DFT results

ThIrB (P2$_{1}$/c) / PBE / ΔE$_{f}$: -0.65 eV per atom
Ca3AlSb3 (Pnma) / r2SCAN / ΔE$_{f}$: -1.02 eV per atom
Rb4PtZnO2 (C2/m) / r2SCAN+rVV10 / ΔE$_{f}$: -0.84 eV per atom
YPS (Pnma) / r2SCAN / ΔE$_{f}$: -1.80 eV per atom
SrBeGe (P6$_{3}$/mmc) / r2SCAN+rVV10 / ΔE$_{f}$: -0.47 eV per atom
NaBiSn$_{2}$Te$_{4}$ (R$\bar{3}$m) / r2SCAN+rVV10 / ΔE$_{f}$: -0.46 eV per atom
TlZrS2 (P63/mmc) / r2SCAN / ΔE$_{f}$: -1.36 eV per atom
Pd$_{2}$GaAl$_{2}$ (P$\bar{3}$m1) / PBEsol / ΔE$_{f}$: -0.71 eV per atom